Simulation summary

Formula	Symmetry	Case	Functional	Remark	Result
amorphous Ga₂O₃ (a-Ga₂O₃)	-	O atom (bonded to 3 Ga; 3.26 Å from the defect) at interstitial H (charge +1; as a hydroxyl; nearest metals Ga at 2.4 Å, Ga at 2.5 Å, Ga at 2.7 Å, Ga at 3.0 Å and Ga at 3.5 Å)	HSE06 on r2SCAN geometries	such values missed their lab check; a learned potential made the glass; includes a lasting rearrangement of the glass	¹⁷O C_Q 4.80 MHz
Ru	No. 194	random substitution of ruthenium by iridium, c = 6.2/100 per lattice site, no phonons, direction-averaged	r2SCAN + Kubo-Greenwood on PBEsol geometries	the extrapolation to zero broadening is over 20% unsure; may be somewhat high, as the method gives the perfect crystal a resistivity too; spin-orbit coupling, which is left out, would probably raise it	ρ_0 0.86 μΩ cm; residual electrical resistivity normalized by defect concentration 0.14 μΩ cm per % of sites
surface reaction N₂H₄(ads) → 2 NH₂(ads) on Ir(111) with CO preadsorbed at a coverage of 7.8 nm⁻²	-	slab area 1.03 × 10⁻¹⁴ cm² per cell	RPBE//rev-vdW-DF2	the layer rearranges into a higher form than its reference, and a lower one may exist; the saddle is mainly another motion than the bond's breaking	activation energy from the adsorbed reactant 0.69 eV; reverse reaction barrier with respect to separately adsorbed products 1.39 eV; coverage-induced shift of the transition-state energy from its clean-surface value, both relative to the gas phase 1.21 eV
IrSi	Pnma	dissolved W, rich limits set by the pure elements or spontaneous vacancies, ignoring other compounds	DFT-r2SCAN	this method missed its lab check; this route is in doubt	equilibrium activation energy Q for diffusion via Ir vacancies in the Ir-rich limit, measured from its lowest-energy site 5.59 eV; activation energy for Ir-vacancy-mediated diffusion at equilibrium under Si-rich conditions, referenced to the most stable site 3.32 eV
near-interface V_O–H defect in the m-HfO₂(001)/a-SiO₂ stack	-	depth in a-SiO₂ = 0.6 Å, relative to interface 1	DFT-r2SCAN	one site in one model; a metastable level in HSE06; the passivant doesn't stay bonded at the defect; the same calculation in HSE06 missed its lab check	trap energy above the monoclinic HfO₂ valence band, +2/+1 transition 0.87 eV
amorphous CaMgSi2O6	-	one triplet O2 molecule	PBE0-D3(BJ) on r2SCAN+rVV10 geometries	not checked against measurements; a learned potential made the glass; the search can miss sites where the gas takes an electron or reacts	solution energy E_sol at the lowest-energy site (gas-phase reference, negative = bound, median over 5 simulation cells) 0.49 eV
amorphous InGaZnO4 of low density (5.53 g/cm³)	-	interstitial H (charge -1; with two electrons trapped on metals)	DFT-r2SCAN	not checked against measurements; a learned potential made the glass; with the core hole its sign may differ; some sites may ionize in a larger cell; some sites aren't minima in HSE06; most sites include a lasting rearrangement of the glass; most sites are probably less stable than at charge +1	spread (1σ) of the initial-state O 1s BE shift among 32 sites, each the average over O within 4 Å of the defect not in hydroxyls, relative to the same atoms in the defect-free structure 0.13 eV
bare Ge(100), with buckled dimers (p(2×2))	-	reaction AlCl3 → AlCl2* + Cl* (dissociative adsorption), 1.28 nm² cell	transition-state theory on RPBE//r2SCAN+rVV10	r2SCAN+rVV10 missed its lab check on barriers; the saddle may be that of another motion	log10 k_ads→TS (k in s⁻¹) at 100 °C 7.1; log10 k_ads→TS (k in s⁻¹) at 200 °C 8.3; log10 k_ads→TS (k in s⁻¹) at 300 °C 9.1; log10 k_ads→TS (k in s⁻¹) at 400 °C 9.7